## PbZrO3 [R-3c]
r²SCAN results
remark: has imaginary modes
high-frequency dielectric constant ε∞: 5.97
optical index n: 2.44
double refraction: 0.037
electronic zero-frequency reflectivity R(0): 0.176
electronic polarisability: 10.5 Å³ per formula unit
highest infrared-active longitudinal optical mode frequency: 649 1/cm
expt.: PbZrO3 (Pbam): electronic permittivity 4.8, refractive index 2.2 (at 589 nm, greatest principal value)